Simulation summary

r²SCAN+rVV10 gives Mn2SbPSe6 (#146) a net magnetic moment μ of 0.8 μB/atom. vdW-DF predicts that a film with its surfaces parallel to the (110) planes of NiAl (thickness of about 8 Å, with substitution of the outermost Al by Fe) has a density of states N(E) averaged over approximately EF ± 0.2 eV of 0.890 states/eV per atom, a spin polarization around the Fermi energy of -46.28 % and a largest single-site spin moment (m_max) of 2.977 Bohr magnetons. As measured, CuBr (F-43m) has a bulk modulus of 38.7 GPa. DFT (LDA) predicts that γ-CuBr (#216) has a bulk modulus B0 of 61 GPa. DFT-PBEsol gives TaMo2N3 (#155) an E_form of -0.8 eV per atom. DFT (LDA) gives an As-on-P substitution (next to 3 Al and 1 In) in In2AlN2P (#156) (sublattice concentration 1/6) a density of states N(E) averaged over approximately EF ± 0.4 eV of 0.079 states/eV per atom. DFT-r2SCAN gives a Na-on-Ba substitution in Ba2GaTaO6 (#225) (sublattice concentration 1/8) a cell parameter a of 8.045 Å, a mean distance between the dopant and its 12 nearest neighbours of 2.845 Å and a change in average atomic volume of -0.956 %. revPBE gives the (11-20) face of CoPdNi (#156) (d_slab = 6.5 Å) a workfunction of 4.1 eV. MACE-MPA-0 (machine-learned potential) predicts that the (100) face of RuCoAl (#107) (d_slab = 5.7 Å) has a surface energy γ of 2.3 J m⁻². MACE-MPA-0 (machine-learned potential) predicts that the (001) surface of HfTiO4 (P21/c) (10.4 Å film) has a surface energy γ of 1.0 J m⁻². HSEsol gives a sheet of HfSnS2Se2 (P2/m) (1 layer) (remark: doubtful: the run may have ended in a false, metastable or unconverged electronic or spin state) a calculated band gap of 0.0 eV. PET-OMat-S+D3(BJ) (machine-learned potential) predicts that Hg2ZnS2Se (P3m1) has a VRH shear modulus G of 18.07 GPa, a modulus of elasticity (Hill average) of 48.94 GPa, an elastic modulus C11 of 79.78 GPa, an elastic modulus C12 of 39.28 GPa, an elastic modulus C13 of 42.10 GPa and an elastic modulus C33 of 102.2 GPa. DFT-PBE gives the (001) face of orthorhombic NiGe (d_slab = 8.6 Å) (remark: doubtful: it includes the strain energy of another functional's geometry) a surface energy γ of 1.4 J m⁻².